DFT results

## reaction Ru(dmpd)2(g) + 39/2 O2(g) → Ru(s) + 14 CO2(g) + 11 H2O(g), dmpd: 2,4-dimethylpentadienyl
rev-vdW-DF2 results
remark: this method missed its lab check, putting depositions too far uphill
ZPE-uncorrected reaction energy (electronic energies only): -80.86 eV
reaction free energy at 200 °C with each gas at 1 bar: -83.22 eV
reaction free energy at 300 °C with each gas at 1 bar: -83.81 eV
reaction free energy at 400 °C with each gas at 1 bar: -84.40 eV